Calculated properties

1. Ca3ScNSb2 (space group Immm, no. 71), +1% uniaxial deformation along [010]: hybrid DFT (HSE06) a 4.487 Å, unit cell dimension b 4.765 Å, c lattice constant 16.00 Å, theoretical density 4.103 g/cc, mean nearest-neighbour distance 2.613 Å, shortest Ca–neighbor distance in the first coordination shell 2.382 Å
2. VFe (space group P4/nmm): MS2 (remark: doubtful: it includes the strain energy of another functional's geometry) formation energy -0.1 eV atom⁻¹
3. 2H-YCuO2 (space group P63/mmc), -4.5% biaxial strain in the (0001) plane: LDA (VWN) (remark: doubtful) hole eff. mass (directional harmonic avg.) 1.601 mₑ
4. NaRhF6 (space group R-3, no. 148): DFT (r2SCAN) electronic density of states near the Fermi level (within about 0.2 eV) 0.687 states/eV per atom, electron spin polarization in an energy window around EF -100 %, maximum local spin moment 1.231 μ_B